rev-vdW-DF2 gives AlH$_3$(N(CH$_3$)$_3$) adsorbed on Al/Sc-terminated Al$_3$Sc(111) precovered with 3.4 N(CH$_3$)$_2$ per nm² (1.16 nm² of surface per periodic cell) (remark: the layer rearranges into a higher form than its reference, and a lower one may exist; an adsorbed state may be short-lived) a net charge of the adsorbed species by Bader analysis of -0.41 e, a work function change upon adsorption, ΔΦ of -0.55 eV and a highest harmonic wavenumber of the adsorbate of 3050 1/cm.

r²SCAN+rVV10 predicts that HfCp(NMe2)3 adsorbed on bare hexagonal La2O3(0001) (adsorbed without dissociation, 0.83/nm²) has a net charge of the adsorbed species by Bader partitioning of -0.10 e and a ΔE$_{vac}$ on adsorption of -0.09 eV.

rev-vdW-DF2 gives RuCp2 adsorbed on Al-terminated RuAl(100) precovered with 2.5 (Cp) per nm² (1.61 nm² of surface per periodic cell) a net charge of the adsorbed species by Bader analysis of -0.02 e, a work function change upon adsorption, ΔΦ of -0.25 eV and a highest harmonic wavenumber of the adsorbate of 3153 1/cm.

rev-vdW-DF2 predicts that chd adsorbed on Ir(111) precovered with 1.9 (Cp) per nm² (1.61 nm² cell, chd: 1,3-cyclohexadiene) (remark: the layer has a lower arrangement that the search missed) has a net charge of the adsorbed species by Bader analysis of -0.24 e, a work function change upon adsorption, ΔΦ of -0.25 eV and a highest harmonic wavenumber of the adsorbate of 3021 1/cm.

r²SCAN+rVV10 gives Zr(NEtMe)4 adsorbed on bare InP(110) (adsorbed without dissociation, 0.51/nm²) a net charge of the adsorbed species by Bader partitioning of 0.10 e and a ΔE$_{vac}$ on adsorption of -0.92 eV.

rev-vdW-DF2 gives AlH(CH3) adsorbed on Al-terminated γ-TiAl(110) precovered with 3.7 CH3CH(CH3)O per nm² (1.37 nm² cell) (remark: the layer rearranges into a higher form than its reference, and a lower one may exist; the search may have missed a lower arrangement of the layer) a net charge of the adsorbed species by Bader analysis of -0.06 e, a work function change upon adsorption, ΔΦ of 0.11 eV and a highest harmonic wavenumber of the adsorbate of 3004 1/cm.

rev-vdW-DF2 predicts that CH$_2$OH on Rh(111) at an initial Cp coverage of 1.9 nm⁻² (1.57 nm² of surface per periodic cell) has a net charge of the adsorbed species by Bader analysis of -0.15 e, a work function change upon adsorption, ΔΦ of -0.09 eV and a highest harmonic wavenumber of the adsorbate of 3441 1/cm.

r²SCAN+rVV10 gives MeOH adsorbed on AlN(10-10), with one NH2 on each top Al and one H on each top N (adsorbed without dissociation, 1.08/nm²) a net charge of the adsorbed species by Bader partitioning of -0.07 e and a ΔE$_{vac}$ on adsorption of -0.07 eV.

rev-vdW-DF2 gives SiH3N(CH3)2 adsorbed on Si-terminated tetragonal MoSi2(112) precovered with 14.5 F per nm² (1.24 nm² cell) (remark: the surface itself rearranges; the layer has a lower arrangement that the search missed; may include a further rebuilding of the surface) a net charge of the adsorbed species by Bader analysis of 0.26 e, a work function change upon adsorption, ΔΦ of -1.23 eV and a highest harmonic wavenumber of the adsorbate of 3037 1/cm.

r²SCAN+rVV10 predicts that trisilylamine adsorbed on bare In0.5Ga0.5As(110) (coverage 0.69 per nm², intact) (remark: the alloy is an ordered stand-in) has a net charge of the adsorbed species by Bader partitioning of 0.01 e and a ΔE$_{vac}$ on adsorption of -0.41 eV.

r²SCAN+rVV10 gives RuCp2 adsorbed on hydroxylated monoclinic ZrO2(-111), with 2.3 terminal OH, 2.3 bridging OH and 2.3 H2O per nm² (coverage 0.75 per nm², intact) a net charge of the adsorbed species by Bader partitioning of 0.05 e and a ΔE$_{vac}$ on adsorption of -0.66 eV.

rev-vdW-DF2 gives Ti(N(CH3)2)3Cp adsorbed on Si-terminated C54-TiSi2(111) precovered with 17.6 Ti per nm² (1.82 nm² cell) a net charge of the adsorbed species by Bader analysis of -2.31 e, a work function change upon adsorption, ΔΦ of -0.42 eV and a highest harmonic wavenumber of the adsorbate of 3106 1/cm.